{"formula": "CaLaPd4Al2", "sg": "P-6m2", "xc": "r²SCAN", "volume per atom [Å³ per atom]": 20.2}